First-principles data

bare, unpassivated amorphous InGaZnO4, surface Zn atom (bonded to 3 O, and to N of the adsorbate; 1.5 Å below the adsorbate-free surface's top heavy atom) beside intact adsorbed Hf(NMe2)4, coverage 0.86 × 10¹⁴ cm⁻² | r2SCAN ΔSCF on r2SCAN+rVV10 geometries (remark: its lab check passed, but had no case like this; one small patch, and a learned potential made the glass; partly dissociated, with a bond stretched by over 18%) | Zn 2p3/2 core-level shift with respect to the substrate line 0.30 eV | Zn 2p3/2 initial-state shift vs. the substrate line 0.45 eV | final-state (screening) contribution to the Zn 2p3/2 binding energy shift from the substrate line -0.15 eV